DFT results

Compound, System, Theory, Remark, Transition level above valence band of 4H-SiC (+1/0) [eV]
"V_C near the 4H-SiC/SiO2 interface, SiO2 on both polar faces", "1.3 Å into the 4H-SiC from interface 1, the Si face, (0001), of 4H-SiC against SiO2, at a site bonded to 4 Si", r²SCAN, one site in one model; the defect moves or rebonds away from this site; includes a wider rearrangement of the stack; the same calculation in HSE06 missed its lab check, 1.23